First-principles data

Within r²SCAN, cubic zirconium tantalum nitride Zr7TaN8 (Fm-3m, cubic) is found to have a logarithmic mean energy of the phonons that couple in r2SCAN of 21.7 meV, a London penetration depth without defects in r2SCAN of 36 nm, a coherence length without defects in r2SCAN of 31 nm, a spread of the superconducting gap over the Fermi surface in r2SCAN of 45 % and a product of λ and the phonons' mean square energy in r2SCAN of 1211 meV².
cubic intermetallic ErGa3 (Pm-3m, cubic) was studied in r²SCAN, where its logarithmic mean energy of the phonons that couple in r2SCAN equals 12.3 meV, its London penetration depth without defects in r2SCAN equals 35 nm, its coherence length without defects in r2SCAN equals 240 nm, its spread of the superconducting gap over the Fermi surface in r2SCAN equals 27 %, its product of λ and the phonons' mean square energy in r2SCAN equals 138 meV² and its depairing current density without defects equals 35 MA/cm².